Calculated properties

LAK on r²SCAN geometries run on a-InGaZnO4 (low density, 4.75 g/cc), O atom (bonded to 1 Ga and 2 Zn at 1.82 to 1.95 Å), sample 7, generated by quenching, no defect introduced (remark: such values missed their lab check; a learned potential made the glass) finished: quadrupole coupling C_Q of ¹⁷O = 4.46 MHz